When a Si dangling bond (backed by three Si, a centre of the Pb family) near the interface of Si4O5N2 on Si(001) (0.9 Å into the Si from interface 1, total charge 0, reaction: Si• + HF → Si-F + H) is calculated with HSE06 (remark: one path at one site in one model; an end point may not be fully relaxed; not checked against measurements), the reaction energy from isolated reactants to isolated products is 0.83 eV.
When a Ge-centred dangling bond with Si₂Ge back-bonds near the SiO2/Si0.5Ge0.5(001) interface with Si0.5Ge0.5 at its own relaxed lattice constant (1.4 Å into the Si0.5Ge0.5 from interface 1, total charge 0, reaction: Ge• + H2 → Ge-H + H) is calculated with HISS (remark: one path at one site in one model; an end point may not be fully relaxed; the same calculation in HSE06 missed its lab check), the reaction energy from isolated reactants to isolated products is 1.38 eV.